Q: What does r2SCAN with spin–orbit coupling give for Cs₅Nb₂S₄Br₉ [Immm]?
A: The spin-orbit-induced spin splitting in the valence band is 0.00 meV, the linear-in-k valence-band spin-splitting parameter is 0.00 eV Å, the magnitude of the conduction-band spin splitting is 0.00 meV and the conduction-band spin-splitting constant α is 0.00 eV Å.

Q: What does r2SCAN with spin–orbit coupling give for C₃₈H₃₀N₂O₂ [P1̄]?
A: The spin-orbit-induced spin splitting in the valence band is 0.00 meV, the linear-in-k valence-band spin-splitting parameter is 0.00 eV Å, the magnitude of the conduction-band spin splitting is 0.00 meV and the conduction-band spin-splitting constant α is 0.00 eV Å.

Q: What does r2SCAN with spin–orbit coupling give for CaIrO3-type NaMgF₃?
A: The spin-orbit-induced spin splitting in the valence band is 0.00 meV, the linear-in-k valence-band spin-splitting parameter is 0.00 eV Å, the magnitude of the conduction-band spin splitting is 0.00 meV and the conduction-band spin-splitting constant α is 0.00 eV Å.

Q: What does r2SCAN with spin–orbit coupling give for C11H12FIN4O3 [P1]?
A: The spin-orbit-induced spin splitting in the valence band is 0.00 meV and the magnitude of the conduction-band spin splitting is 0.00 meV.

Q: What does r2SCAN with spin–orbit coupling give for K₆(SeO₅)(SeO₄) [P4₁2₁2]?
A: The spin-orbit-induced spin splitting in the valence band is 0.00 meV and the magnitude of the conduction-band spin splitting is 0.00 meV.

Task: estimate the r2SCAN with spin–orbit coupling result for CaGeO₃ [C2/c].
Answer: spin-orbit-induced spin splitting in the valence band 0.00 meV, linear-in-k valence-band spin-splitting parameter 0.00 eV Å, magnitude of the conduction-band spin splitting 0.00 meV and conduction-band spin-splitting constant α 0.00 eV Å

Q: What does r2SCAN with spin–orbit coupling give for KLiPb₂Br₆ [R3]?
A: The spin-orbit-induced spin splitting in the valence band is 20 meV, the linear-in-k valence-band spin-splitting parameter is 0.30 eV Å, the magnitude of the conduction-band spin splitting is 240 meV and the conduction-band spin-splitting constant α is 1.1 eV Å.

Task: estimate the r2SCAN with spin–orbit coupling result for Y₃SbO₃ [C2/m].
Answer: spin-orbit-induced spin splitting in the valence band 0.00 meV, linear-in-k valence-band spin-splitting parameter 0.00 eV Å, magnitude of the conduction-band spin splitting 0.00 meV and conduction-band spin-splitting constant α 0.00 eV Å

Q: What does r2SCAN with spin–orbit coupling give for Rb₂Te [P6₃/mmc]?
A: The spin-orbit-induced spin splitting in the valence band is 0.00 meV, the linear-in-k valence-band spin-splitting parameter is 0.00 eV Å, the magnitude of the conduction-band spin splitting is 0.00 meV and the conduction-band spin-splitting constant α is 0.00 eV Å.

Q: What does r2SCAN with spin–orbit coupling give for Mg₂TaPt₃Sb₃ [Cc]?
A: The spin-orbit-induced spin splitting in the valence band is 58 meV, the linear-in-k valence-band spin-splitting parameter is 1.1 eV Å, the magnitude of the conduction-band spin splitting is 18 meV and the conduction-band spin-splitting constant α is 0.64 eV Å.

Q: What does r2SCAN with spin–orbit coupling give for K₄BiIn₃O₈ [R3̄m]?
A: The spin-orbit-induced spin splitting in the valence band is 0.00 meV, the linear-in-k valence-band spin-splitting parameter is 0.00 eV Å, the magnitude of the conduction-band spin splitting is 0.00 meV and the conduction-band spin-splitting constant α is 0.00 eV Å.

Task: estimate the r2SCAN with spin–orbit coupling result for La₂MgZrO₆ [R3̄].
Answer: spin-orbit-induced spin splitting in the valence band 0.00 meV, linear-in-k valence-band spin-splitting parameter 0.00 eV Å, magnitude of the conduction-band spin splitting 0.00 meV and conduction-band spin-splitting constant α 0.00 eV Å